Simulation summary

compound  space group  method  distance to the next valence band [eV]
Ag2HgSnTe2Se2  C2, No. 5  r²SCAN+rVV10  0.02
Sr2CdSbP  Cmc21, No. 36  r²SCAN+rVV10  0.17
C16H15F3N2S  P-1, No. 2  r²SCAN+rVV10  0.01
Li2PtBr6  P-31m, No. 162  r²SCAN+rVV10  0.04